crystal & space group & system & method & remark & result \\
\hline
(10$\bar{1}$0)-oriented HfMoSi surface & P$\bar{6}$2m, #189 & 6.1 Å thick layer & HSEsol & doubtful: it includes the strain energy of another functional's geometry & γ$_{surf}$ 2.74 J/m^2 \\
CuZn$_{2}$P$_{2}$O$_{8}$ & P$\bar{1}$, #2 & - & BEEF-vdW & - & magnetic moment 0.08 μB/atom \\